CaTl2Pb (P4/mmm), wavelength: 633, thickness: 10 by GGA-PBEsol -> chroma C* 4, share of sunlight that a flat surface absorbs 19 %, transmittance of daylight through a film 10 nm thick 28 %, width of the hyperbolic range of photon energy 0.00 eV, contrast of the reflectance between polarisations at 633 nm 3 points
FeRh2Zn (Fm-3m) by r²SCAN -> formation energy -0.4 eV/atom